compound	space group	functional	volume [Å3/atom]
F2HLi3	Immm, no. 71	r2SCAN	8.0